Simulation summary

Within r2SCAN, the (100) face of AlNiCo2 in I-4m2, no. 119 (7.3 Å thick) is found to have a magnetic moment per atom of 0.9 μB/atom.

Within r2SCAN, Mn2YSi2 in I4/mmm, no. 139 is found to have a magnetic moment per atom of 0.8 μB/atom.

NiCo2Mo in I-4m2, no. 119 was studied in r2SCAN, where its magnetic moment per atom equals 0.6 μB/atom.

The (110) face of NiPt2CoFe2 in P4mm, no. 99 (3.7 Å thick) was studied in HSE06, where its magnetic moment per atom equals 1.8 μB/atom.

Within PBEsol+SOC, Co3Rh in P4/mmm, no. 123 is found to have a magnetic moment per atom of 1.4 μB/atom.

An ultrathin sheet of cobalt(II) hexafluoroantimonate in P-1, no. 2 (2-layer-thick film) was studied in r2SCAN, where its magnetic moment per atom equals 0.2 μB/atom.

beta-dinickel diphosphate was studied in PBEsol+SOC (remark: not the ground state), where its magnetic moment per atom equals 0.4 μB/atom.

The (001) face of CuBa2P2O8 in C2/m, no. 12 (19.8 Å thick) was studied in r2SCAN (remark: not the ground state), where its magnetic moment per atom equals 0.1 μB/atom.

Cs2UBr6 in Fm-3m was studied in TPSSh, where its magnetic moment per atom equals 0.2 μB/atom.

V6Fe7 in R-3m was studied in PBEsol (remark: doubtful), where its magnetic moment per atom equals 0.3 μB/atom.

Within HSE06, the (100) surface of CoPt2Ni in I4/mmm (7.5 Å film) (remark: doubtful: the cells may be in different spin or electronic states, so their differences needn't come from the stated change) is found to have a magnetic moment per atom of 1.1 μB/atom.

Within PBEsol, the (110) face of Co4RuZr5 in P4/mmm, no. 123 (9.0 Å thick) is found to have a magnetic moment per atom of 0.0 μB/atom.